Simulation summary

BaPt2Al2 in P4/nmm / r2SCAN / volume-normalized absorption cross-section of a small spherical particle in water, averaged over λ = 700–1350 nm 4.7 μm² per μm³ / volume-normalized absorption cross-section of a small spherical particle in water, averaged over λ = 400–700 nm 31.0 μm² per μm³
NaPtB in Cmce / r2SCAN / enthalpy of formation -0.3 eV/atom
hexagonal PtNa2 in P6/mmm / r2SCAN / crystal density 7.19 g cm⁻³ / energy relative to competing phases 42 meV atom⁻¹ / E_coh 2.79 eV/atom / D(E_F) 0.24 per eV per atom
HgZnTe2 in R3m / r²SCAN+rVV10 (remark: without LO-TO splitting) / ω_max(Γ) 175 cm-1
PmTaO4 in C2/c / r2SCAN (remark: without LO-TO splitting) / ω_max(Γ) 817 cm-1
tetragonal LAH (LiAlH4) in I-4 / r²SCAN+rVV10 / enthalpy of formation -0.2 eV/atom [experiment: LiAlH4 (P21/c): formation enthalpy = -116.3 kJ/mol (298.15 K)]
tetragonal Be2Co2Th in I4/mmm / r2SCAN / bulk resistivity at room temperature 21 μΩ-cm
tetragonal PdKH4 in P4/mmm / r2SCAN / crystal density 3.78 g cm⁻³ / energy relative to competing phases 43 meV atom⁻¹ / E_coh 2.58 eV/atom / D(E_F) 0.06 per eV per atom
trigonal Al2CaC2 in P-3m1 / r2SCAN / lightest principal electron mass 0.29 mₑ / heaviest principal electron mass 1.72 mₑ / DOS effective mass of electrons m_de 1.32 mₑ / CB to CB+1 separation ΔE at the CBM k-point 3.69 eV / smallest splitting between the lowest and next conduction bands near the conduction band minimum 2.62 eV / m_h* along the lightest direction 0.67 mₑ
hexagonal Rh6TiB4 in P-6m2 / r2SCAN / theoretical bandgap 0.0 eV
tetragonal AuNaTe2 in P4/mbm / r²SCAN+rVV10 / magnetic moment 0.0 μB/atom
tetragonal HoB2C2 in P4/mbm / PBEsol, quasi-harmonic to first order / α_L (directional mean, 300 K, PBEsol) 6.2 ppm/K / average linear thermal expansion coefficient from 300 to 1000 K calculated with PBEsol 7.7 ppm/K / Grüneisen γ (PBEsol, 300 K) 1.24